Within r2SCAN, Ni2BO4 in Fd-3m is found to have a density of 5.72 g/cm³, an energy above competing phases of 183 meV/atom, a cohesive energy of 5.32 eV/atom and a states at Fermi level of 0.49 per eV per atom.
Within PBE, Y5Sb3 in No. 193 is found to have a density of 6.07 g/cm³, an energy above competing phases of -44 meV/atom, a cohesive energy of 4.60 eV/atom and a states at Fermi level of 0.90 per eV per atom.
Within r2SCAN+rVV10, CdZrMg2 in No. 148 is found to have a density of 4.86 g/cm³, an energy above competing phases of 120 meV/atom, a cohesive energy of 2.70 eV/atom and a states at Fermi level of 0.50 per eV per atom.
Within r2SCAN, Cu2KF6 in No. 46 is found to have a density of 3.58 g/cm³, a cohesive energy of 3.64 eV/atom and a states at Fermi level of 0.124 per eV per atom.
Sc3Zr2P4 in C2/m was studied in r2SCAN+rVV10, where its density equals 4.08 g/cm³, its energy above competing phases equals 90 meV/atom, its cohesive energy equals 5.77 eV/atom and its states at Fermi level equals 0.36 per eV per atom.
Within r2SCAN, Y2B3C2 in No. 65 is found to have a density of 4.59 g/cm³, an energy above competing phases of 3 meV/atom, a cohesive energy of 6.61 eV/atom and a states at Fermi level of 0.295 per eV per atom.
Within r2SCAN, Be2Zr3C4 in No. 166 is found to have a density of 5.66 g/cm³, an energy above competing phases of 50 meV/atom, a cohesive energy of 6.84 eV/atom and a states at Fermi level of 0.11 per eV per atom.
Within r2SCAN+U, TiClF2 in No. 8 is found to have a density of 2.92 g/cm³.